Computed values

| formula | symmetry | case | theory | result |
|---|---|---|---|---|
| IGZO (InGaZnO₄) | R3m | (10-10) biaxial strain, ε = +0.5% | PBEsol | strain energy 0.313 meV per atom; mean in-plane stress σ∥ (positive = tensile) 1.190 GPa |
| Fe₃Mn₁₃ | Amm2 | (100) biaxial strain, ε = -1.2% | SevenNet-0 (machine-learned potential) | strain energy 1.341 meV per atom; mean in-plane stress σ∥ (positive = tensile) -1.712 GPa |
| PtCaO₃ | Cmcm | +1.5% shear, axes [100] and [010] | r²SCAN | strain energy 0.757 meV per atom; τ 1.409 GPa |
| Bi₄Hf₅ | I4/m | ε_biax = +1.6% in the (001) plane, all other strains zero | MACE-MPA-0 (machine-learned potential) | strain energy 5.145 meV per atom; mean in-plane stress σ∥ (positive = tensile) 1.884 GPa |
| zinc(II) sulfide (ZnS) | P6₃mc | (0001) biaxial strain, ε = +1% | r²SCAN | strain energy 1.866 meV per atom; mean in-plane stress σ∥ (positive = tensile) 1.672 GPa |
| InRu₂Y₃ | P4/mmm | +1% strain applied along the [100] axis | PET-MAD-S 1.6 (machine-learned potential) | strain energy 1.078 meV per atom; stress along the uniaxial loading direction (positive for tension) 1.538 GPa |
| ZnHgCd₂S₄ | Pm | (001) biaxial strain, ε = -3% | Stillinger-Weber (force field) | strain energy 17.00 meV per atom; mean in-plane stress σ∥ (positive = tensile) -3.965 GPa |
| CdCu₂GeSe₂Te₂ | Fmm2 | -2.4% [100] uniaxial strain, lateral dimensions fixed | r²SCAN | strain energy 4.760 meV per atom; stress along the uniaxial loading direction (positive for tension) -2.406 GPa |